SnPdGd in P-62m, no. 189 by HSE06 -> formation energy -1.05 eV/atom
InCdZnNaS4 in P1, no. 1, P1 order with 60% unlike pairs by MACE-MPA-0 (machine-learned potential) (remark: doubtful: this method may have relaxed the cell to another structure than the given one) -> formation energy -0.74 eV/atom
Bi2MgTe4 in R-3m, no. 166 by r2SCAN+rVV10 -> formation energy -0.47 eV/atom
BaRu2BiP in I4mm by PET-OMAD-S (machine-learned potential) -> formation energy -0.54 eV/atom